DFT results

4 layers of GaS stacked AbbA BccB CbbC BaaB (anion sites in capitals), stacking order: bottom → top, anions: uppercase; DFT (LDA) (remark: not checked against measurements); mean electrostatic potential at layer 2's atoms minus layer 1's (from the bottom): -17.4 mV; mean electrostatic potential at layer 3's atoms minus layer 2's (from the bottom): 0.7 mV; mean electrostatic potential at layer 4's atoms minus layer 3's (from the bottom): -30.1 mV
a 4-layer stack of MoSi2N4 in AbBcBbA CaAbAaC AbBcBbA BcCaCcB stacking, sites lettered from the bottom, anions in capitals; DFT (LDA) (remark: not checked against measurements); mean electrostatic potential at layer 2's atoms minus layer 1's (from the bottom): -128.0 mV; mean electrostatic potential at layer 3's atoms minus layer 2's (from the bottom): 133.2 mV; mean electrostatic potential at layer 4's atoms minus layer 3's (from the bottom): 131.4 mV